DFT (PBEsol) gives La3ZnCd2Ga9 (F222) (remark: doubtful: it relaxed to a cell whose proportions differ from the given one's by over 8%) an average volume per atom of 20.3 Å3/atom.